DFT results

1. Ba₃MnSb₂O₉ (P3̄m1, trigonal): r2SCAN+U elastic tensor component C11 252 GPa, elastic tensor component C12 81.9 GPa, elastic tensor component C13 75.6 GPa, elastic tensor component C33 264 GPa, elastic tensor component C44 72.3 GPa, elastic tensor component C14 10.8 GPa